RhSi₃P₃ (space group #4) | r2SCAN (remark: signs depend on the cell's orientation) | electronic term of the EO tensor element r22 -0.89 pm/V | electronic term of the EO tensor element r41 -0.42 pm/V | electronic term of the EO tensor element r63 -0.44 pm/V | electronic term of the EO tensor element r52 -0.42 pm/V | electronic term of the EO tensor element r12 0.08 pm/V | electronic term of the EO tensor element r32 0.09 pm/V
SrMo2O4(AsO4)2 (space group P21/c), holes | r2SCAN + spin-orbit coupling (remark: The holes are so heavy that they may hop rather than move in bands, which the calculation assumes) | Seebeck coefficient at 300 K and a carrier concentration of 1e+18 cm⁻³ 762 μV/K | Seebeck coefficient at 300 K and a carrier concentration of 1e+19 cm⁻³ 564 μV/K | Seebeck coefficient at 300 K and a carrier concentration of 1e+20 cm⁻³ 365 μV/K | Seebeck coefficient at 300 K and a carrier concentration of 1e+21 cm⁻³ 163 μV/K